DFT results

- disordered RuO2 layer on Ru(0001), with 3.8 OH per nm² (a model of ruthenium's native oxide), reaction [C4H12NSi]* + Ru(tmm)(CO)3 → [C4H12NSi]Ru(tmm)(CO)2* + CO (Ru(tmm)(CO)3 = tricarbonyl(trimethylenemethane)ruthenium) at a full inhibitor layer of bis(dimethylamino)dimethylsilane (bound by SiMe2(NMe2)2 + H* → SiC4H12N* + C2H7N; 1.9 per nm²), less one molecule per cell,, 1.57 nm² cell: rev-vdW-DF2//r2SCAN+rVV10 (remark: not checked against measurements; its electronic state is in doubt; one patch of a glass that a learned potential made; the separated products may be too high) reaction energy between isolated reactants and isolated products 1.12 eV
- 3-atom W cluster on Ru(0001), with a full layer of H in fcc hollows, lowest-energy configuration found, surface reaction allowed: r2SCAN+rVV10 (remark: this method missed its lab check; it reacts with the surface, and a lower structure may well be missing) energy per atom to break the cluster up completely into isolated adatoms on the surface 1.62 eV, excess energy per atom relative to the bulk metal 1.52 eV, per-atom atomization energy of the supported cluster, to free atoms and the bare surface 6.83 eV
- amorphous InGaZnO4, Zn atom (bonded to 4 O; 2.33 Å from the defect) at interstitial H (charge -1; as a hydroxyl; nearest metals Zn at 2.3 Å, In at 2.4 Å, Zn at 2.4 Å, Zn at 2.5 Å and Zn at 2.8 Å): r2SCAN meta-GGA (remark: such values missed their lab check; a learned potential made the glass; it may ionize in a larger cell; metals trap two of the electrons, and in HSE06 such forms are almost never as stable as charge +1; includes a lasting rearrangement of the glass) QCC C_Q for Zn-67 28.3 MHz, EFG asymmetry parameter η 0.44
- N-for-O substitution in amorphous In-Ga oxide with 1 In to every 5 Ga, O site originally coordinated by four Ga atoms at 1.89, 1.93, 2.06 and 2.28 Å: HSE06 hybrid DFT (remark: a learned potential made the glass; not checked against measurements, and a related check on crystals missed; the RPA puts such levels lower in energy; one site in one model; includes a lasting rearrangement of the glass) transition level (+/-) below E_c 1.45 eV
- polar orthorhombic (Pca21) HfO2 with Al on 6.25% of the cation sites and Nb on 6.25% of the cation sites, zero stress, single Hf28Al2Nb2O64 SQS, homogeneous polarization switching via Pbcm, O ions crossing the cation planes: DFT-LDA (remark: the same calculation in r2SCAN+rVV10 missed its lab check; real films switch at far lower fields) intrinsic coercive field from max. dE/dP along the path, forward switching 16.6 MV/cm, intrinsic E_c from the steepest slope of the path (backward) 15.9 MV/cm
- Si substituting for Cu at the coincidence interface of Al-terminated θ-CuAl2(001) with TiN(001), A = 0.72 nm² per solute, coincidence lattice of 1:4 surface meshes, azimuthal rotation 0°, TiN strained by 0.3% and 0.3%: DFT (PBEsol) (remark: the same calculation in r2SCAN missed its lab check; an idealized interface, with no sites tried inside the TiN) Rice-Wang change in cleavage work per impurity atom (negative when embrittling), impurity left on the CuAl2 side of the cleaved interface -0.34 eV
- the gas-phase ion-pair formation e⁻ + SiH2(tBu) → SiH(tBu)⁺ + H⁻ + e⁻: ωB97M-V//ωB97X-D3(BJ) (remark: not checked against measurements) thermochemical onset at 0 K 9.79 eV
- the aqueous cleavage of the Si-N bond of Si(NH2)2F-NHSiH3 (a cluster model of silicon nitride) by HF2⁻, 3 further explicit waters, etchant at 1 mol/L, associative path: LC-ωPBE-D3(BJ)/SMD//B3LYP-D4 (remark: this method missed its lab check) G_rel of the 3rd intermediate (adduct, T = 25 °C, zero at isolated reactants) 5.2 kJ mol⁻¹, ΔG_TS4 relative to the sum of the isolated reactants (H transfer, T = 25 °C) 18.7 kJ mol⁻¹, relative Gibbs energy of intermediate 4 (adduct, 25 °C, separated reactants taken as zero) 20.8 kJ mol⁻¹, free energy of TS5 (Si-N bond breaking) at 25 °C with respect to the separated reactants 30.0 kJ mol⁻¹, relative Gibbs energy of the post-reaction complex (25 °C, separated reactants as zero) -41.5 kJ mol⁻¹
- Y-doped polar orthorhombic (Pca2_1) Hf0.5Zr0.5O2 with Y on 6.25% of cation sites, compensating vacancies on 1.56% and uncompensated vacancies on 1.56% of the O sites, unstressed, one Hf15Zr15Y2O62 special quasi-random structure, single-domain, long axis labelled 1, positive 3 along the polarization relative to the fluorite parent phase: DFT-LDA (remark: not checked against measurements) piezoelectric coefficient e33 -1.72 C m⁻², piezoelectric coefficient e31 -0.89 C m⁻², piezoelectric coefficient e32 -1.49 C m⁻², piezoelectric coefficient e15 -0.12 C m⁻², piezoelectric coefficient e24 0.64 C m⁻²
- HfSiO4 in #141, F_{O} center, charge +1, atom: O with 1 Si at 1.59 Å and 2 Hf at 2.17 to 2.26 Å, 2.4 Å from the defect: HSE06 ΔSCF on r2SCAN geometries (remark: such values missed their lab check) E_B(O 1s) − E_B(O 1s, perfect crystal) 0.89 eV
- α-phase Al2O3(0001) surface after hydroxylation, with an areal density of bridging OH of 15.3 nm⁻², reaction O-H* + SiH3(NiPr2) → O-SiH3* + HNiPr2 (first ligand exchange), surface cell area 1.37 nm²: transition-state theory on rev-vdW-DF2//r2SCAN+rVV10 (remark: r2SCAN+rVV10 missed its lab check on barriers) log10 k_ads→TS (k in s⁻¹) at 100 °C 0.8, log10 k_ads→TS (k in s⁻¹) at 200 °C 3.2, log10 k_ads→TS (k in s⁻¹) at 300 °C 4.7, log10 k_ads→TS (k in s⁻¹) at 400 °C 5.8
- 3C-SiC (F-43m) at a substitutional Sb doping level of 7.6×10²⁰/cm³ (1.56% of Si sites), regularly spaced neutral dopants, constrained to the pristine r2SCAN cell, no SO coupling: LAK on r2SCAN geometries (remark: the same calculation in HSE06 missed its lab check) theoretical carrier-induced bandgap shift at matched electron density (undoped host, uniform neutralising background) -0.025 eV, optical mass m_opt with the donors replaced by host atoms and jellium at the same free-electron count 0.350 m_0, bare plasma frequency ω_p of the dopant-free host with equally many electrons in jellium 1.72 eV
- polar orthorhombic (Pca21) ZrO2 with Si on 6.25% of the cation sites, fully relaxed, one Zr30Si2O64 SQS, lowest unconstrained polarization switching pathway found for 32 f.u.: r2SCAN+rVV10 V/N_cation at the transition state 33.94 Å3, theoretical bandgap (at the transition state) 4.46 eV
- an O vacancy with added F near the interface of amorphous Al2O3 on amorphous InGaZnO4, 2.4 Å into the amorphous InGaZnO4 from interface 1: r2SCAN meta-GGA (remark: one site in one model; a nearby site is lower; a lower state of another sort isn't counted; a lower structure may be missing; includes a wider rearrangement of the stack; not checked against measurements) E_B, positive when bound, relative to interstitial F 6.3 Å deep in amorphous InGaZnO4, E_F = E_CBM of amorphous InGaZnO4 1.96 eV
- aluminum nitride AlN in #186, wurtzite-type, pure shear stress on (0001) along [1-100] added to a fixed isotropic tension of 2 GPa, cell otherwise relaxed, stress and strain taken from the prestressed state: HSE06 on r2SCAN geometries (remark: on a coarse k-mesh that may miss the band edges) E_g at the highest stress reached with r2SCAN 4.41 eV
- perovskite-type KTaO3, (001) film at +1% biaxial strain, space group Amm2, pseudocubic axes a ≤ b, single domain at 0 K and fixed strain: DFT-LDA (remark: the same calculation in r2SCAN+rVV10 missed its lab check; the cell is polar, so this may be a frozen ferroelectric's response; the soft mode is very sensitive to the pseudopotentials) average total (electronic + ionic) dielectric constant 221, static out-of-plane permittivity 79.4, a-axis static dielectric constant 286, static relative permittivity along the b axis 297, static permittivity parallel to the c axis 79.4
- excess Hf atom in non-crystalline Ta2N, geometry-optimized from the largest cavities, site average: r2SCAN meta-GGA (remark: a learned potential made the glass) net Bader charge on Hf at the saddle point of the lowest-barrier jump 1.45 e, V_B(Hf) at the TS of the lowest-E_a hop 14.1 Å3, local moment on the Hf atom at the top of the lowest migration barrier 0.0 μ_B, d_min(Hf–X), X = any atom, at the lowest-energy-barrier saddle point 2.13 Å
- amorphous Si3N4 film surface with NH2 and NH site densities of 4.3 and 4.3 nm⁻², respectively, reaction RuCpEt(CO)2 → RuC9H10O2* (in which the surface's Si-N bond parts; RuCpEt(CO)2 = dicarbonyl(cyclopentadienyl)(ethyl)ruthenium) at a full inhibitor layer of acetylacetone (enol) (bound by Hacac + NH2* → C5H7O2* + NH3; 3.4 per nm²), 1.16 nm² surface unit cell, gas-phase pressure of 10 Pa: transition-state theory on optB88-vdW//r2SCAN+rVV10 (remark: not checked against measurements; from a constrained structure, not a true saddle; its edge-sharing tetrahedra may be unusually reactive; one patch of a glass that a learned potential made; the final products' energy is unknown; the slab has a lower form; with estimated vibrations) log10(r_net / s⁻¹) per site at 150 °C, competing reactions neglected -57.5, log10(r_net / s⁻¹) per site at 250 °C, competing reactions neglected -47.1, log10(r_net / s⁻¹) per site at 350 °C, competing reactions neglected -39.9
- zinc-blende AlP in #216, Sn_{P} center, defect charge -1, carrier-phonon scattering not included: r2SCAN + T-matrix and Boltzmann transport (remark: this method missed its lab check on dopants that give free carriers; the defect's scattering is probably a little low) defect concentration for a 10% reduction in lattice thermal conductivity at room temperature 2.5e+18 cm^-3, defect concentration for a 50% reduction in lattice thermal conductivity at room temperature 5.7e+19 cm^-3
- amorphous gallium-zinc oxide (2:1 Ga:Zn), O atom (bonded to 2 Ga and 1 Zn; 3.42 Å from the defect) at interstitial H (charge -1; as H on metal; nearest metals Ga at 1.7 Å, Ga at 1.8 Å, Ga at 3.2 Å, Ga at 3.3 Å and Ga at 3.6 Å): LAK on r2SCAN geometries (remark: such values missed their lab check; a learned potential made the glass; usually not the lowest form at this charge; includes a lasting rearrangement of the glass) C_Q (e²qQ/h) of ¹⁷O 3.92 MHz
- individual Ru adatom at the Pt(111) B-step with triangular microfacets: transition-state theory on PBEsol (remark: the same calculation in r2SCAN+rVV10 missed its lab check on barriers) terrace site-to-site jump frequency per path at 25 °C 5.8e+08 s⁻¹, terrace site-to-site jump frequency per path at 100 °C 3.2e+09 s⁻¹, terrace site-to-site jump frequency per path at 250 °C 2.3e+10 s⁻¹, terrace site-to-site jump frequency per path at 400 °C 6.7e+10 s⁻¹
- zinc-blende AlAs in #216, Hf_{Al} center, N_defect = 1e20 cm^-3, charge state +1, free-carrier scattering omitted: HSE06 (partly with r2SCAN force constants) + T-matrix and Boltzmann transport (remark: the same calculation in r2SCAN missed its lab check on dopants that give free carriers; the defect's scattering is probably a little low) κ_L at 200 K 36.3 W m⁻¹ K⁻¹, κ_L at 400 K 22.9 W m⁻¹ K⁻¹, κ_L at 600 K 17.1 W m⁻¹ K⁻¹
- Si-I, Ti_{i} migration, path: the lowest for long-range travel, charge +1: DFT (PBEsol) migration barrier 2.02 eV
- the transition state of the gas-phase reaction H2O + SiH(OSiH3)3 → H2 + Si(OH)(OSiH3)3, singlet path; second reactant: a molecular model of a hydride; surface modeled: silica: ωB97X-D3(BJ) abs(ν_imag) 1218 cm⁻¹, internuclear distance R(H–Si) of the additional bond between the two reactant fragments 1.90 Å, MBO of the extra H–Si bond between the two reactants 0.16, total Hirshfeld charge of the reactant 1 fragment 0.17 e